Computed values

Task: estimate the rev-vdW-DF2 on r2SCAN+rVV10 geometries result for one H2O molecule in As2Se3 glass (bottleneck of one cell, d(center–nearest atom) = 2.18 Å in the unperturbed host, guest–host d_min = 2.28 Å for H···Se) (remark: not checked against measurements; a learned potential made the glass).
Answer: overall permeation barrier along the optimal minimum-energy path (MEP) through the glass, referenced to the isolated gas species 0.02 eV and migration barrier from the lowest-energy site to the highest saddle point on the most favorable path through the glass 0.59 eV

Q: What does rev-vdW-DF2 on r2SCAN+rVV10 geometries give for one Ne atom in InGaZnO4 glass (at one cell's bottleneck, in a ring of 1 Ga, 1 In, 2 Zn and 4 O atoms, centred 1.48 Å from the nearest atom of the undisturbed glass, closest contact Ne to O 2.21 Å) (remark: not checked against measurements; a learned potential made the glass; bonds of the glass change)?
A: The overall permeation barrier along the optimal minimum-energy path (MEP) through the glass, referenced to the isolated gas species is 2.61 eV and the migration barrier from the lowest-energy site to the highest saddle point on the most favorable path through the glass is 2.39 eV.

Task: estimate the PBE0-D3(BJ) on r2SCAN+rVV10 geometries result for one N2 molecule in Na2Si2O5 glass (at one cell's bottleneck, in a ring of 4 Na, 3 Si and 7 O atoms, centred 1.28 Å from the nearest atom of the undisturbed glass, closest contact N to Na 2.48 Å) (remark: not checked against measurements; a learned potential made the glass; bonds of the glass change; a lower path may be missing).
Answer: overall permeation barrier along the optimal minimum-energy path (MEP) through the glass, referenced to the isolated gas species 1.54 eV and migration barrier from the lowest-energy site to the highest saddle point on the most favorable path through the glass 1.53 eV

Task: estimate the rev-vdW-DF2 on r2SCAN+rVV10 geometries result for one N2 molecule in TiO2 glass (remark: not checked against measurements; a learned potential made the glass; in some cells the gas only turns or shifts at the saddle, or the barrier is only a lower bound for its path, or a lower path may be missing, or one of the path's saddles is unconfirmed, so the barrier may be too low).
Answer: gas permeation barrier, taken as the maximum insertion energy along the easiest path through the glass with respect to the free gas (median of 5 supercells) 3.92 eV and migration barrier from the lowest-energy site to the highest saddle point on the most favorable path through the glass, median across 5 simulation cells 2.79 eV

Q: What does r2SCAN on r2SCAN+rVV10 geometries give for one Kr atom in amorphous Ta2O5 (at one cell's bottleneck, in a ring of 6 Ta and 6 O atoms, centred 1.67 Å from the nearest atom of the undisturbed glass, closest contact Kr to O 2.55 Å) (remark: not checked against measurements; a learned potential made the glass; bonds of the glass change; the energy may include a settling of the glass)?
A: The overall permeation barrier along the optimal minimum-energy path (MEP) through the glass, referenced to the isolated gas species is 3.80 eV and the migration barrier from the lowest-energy site to the highest saddle point on the most favorable path through the glass is 2.90 eV.

Task: estimate the r2SCAN on r2SCAN+rVV10 geometries result for one H2 molecule in Hf2Si2O5N2 glass (remark: not checked against measurements; a learned potential made the glass; in some cells what the saddle joins is unconfirmed, or the barrier is only a lower bound for its path).
Answer: gas permeation barrier, taken as the maximum insertion energy along the easiest path through the glass with respect to the free gas (median of 5 supercells) 1.12 eV and migration barrier from the lowest-energy site to the highest saddle point on the most favorable path through the glass, median across 5 simulation cells 1.12 eV

Q: What does r2SCAN+rVV10 give for one N2 molecule in SnO2 glass (remark: not checked against measurements; a learned potential made the glass; for the intact gas, which may also react with the glass; in some cells a lower path may be missing, or what the saddle joins is unconfirmed, or the top is approximate, as no saddle converged)?
A: The gas permeation barrier, taken as the maximum insertion energy along the easiest path through the glass with respect to the free gas (median of 5 supercells) is 4.81 eV, the activation energy for permeation with ZPE correction (peak of the most favourable route through the glass, measured from the free gas, median across 5 cells) is 4.89 eV, the migration barrier from the lowest-energy site to the highest saddle point on the most favorable path through the glass, median across 5 simulation cells is 3.14 eV and the ZPE-corrected diffusion barrier (highest point on the lowest-barrier path through the glass, relative to the most stable site, median of 5 cells) is 3.13 eV.

Task: estimate the r2SCAN+rVV10 result for one Kr atom in amorphous GeSe2 (at one cell's bottleneck, centred 2.32 Å from the nearest atom of the undisturbed glass, closest contact Kr to Se 3.37 Å) (remark: not checked against measurements; a learned potential made the glass).
Answer: overall permeation barrier along the optimal minimum-energy path (MEP) through the glass, referenced to the isolated gas species 0.78 eV, migration barrier from the lowest-energy site to the highest saddle point on the most favorable path through the glass 1.05 eV and ZPE correction to the permeation barrier 0.01 eV

Task: estimate the r2SCAN on r2SCAN+rVV10 geometries result for one Kr atom in a-Si:H with 10 at.% H (H12Si108 model) (at one cell's bottleneck, in a ring of 11 Si atoms, centred 1.74 Å from the nearest atom of the undisturbed glass, closest contact Kr to H 2.46 Å) (remark: not checked against measurements; a learned potential made the glass; bonds of the glass change).
Answer: overall permeation barrier along the optimal minimum-energy path (MEP) through the glass, referenced to the isolated gas species 5.18 eV and migration barrier from the lowest-energy site to the highest saddle point on the most favorable path through the glass 5.13 eV

Task: estimate the r2SCAN on r2SCAN+rVV10 geometries result for one H2 molecule in Sc2O3 glass (at one cell's bottleneck, in a ring of 3 Sc and 3 O atoms, centred 1.83 Å from the nearest atom of the undisturbed glass, closest contact H to O 1.87 Å) (remark: not checked against measurements; a learned potential made the glass; bonds of the glass change; for the intact gas, which may also react with the glass).
Answer: overall permeation barrier along the optimal minimum-energy path (MEP) through the glass, referenced to the isolated gas species 2.15 eV and migration barrier from the lowest-energy site to the highest saddle point on the most favorable path through the glass 1.35 eV

Task: estimate the r2SCAN on r2SCAN+rVV10 geometries result for one CH4 molecule in GeS2 glass (bottleneck of one cell, d(center–nearest atom) = 2.38 Å in the unperturbed host, guest–host d_min = 2.37 Å for H···S) (remark: not checked against measurements; a learned potential made the glass; the top is approximate, as no saddle converged).
Answer: overall permeation barrier along the optimal minimum-energy path (MEP) through the glass, referenced to the isolated gas species 1.13 eV and migration barrier from the lowest-energy site to the highest saddle point on the most favorable path through the glass 1.09 eV

Q: What does PBE0-D3(BJ) on r2SCAN+rVV10 geometries give for one N2 molecule in MgSiO3 glass (bottleneck of one cell, d(center–nearest atom) = 1.95 Å in the unperturbed host, guest–host d_min = 2.28 Å for N···O) (remark: not checked against measurements; a learned potential made the glass; bonds of the glass change; a lower path may be missing)?
A: The overall permeation barrier along the optimal minimum-energy path (MEP) through the glass, referenced to the isolated gas species is 2.72 eV and the migration barrier from the lowest-energy site to the highest saddle point on the most favorable path through the glass is 2.45 eV.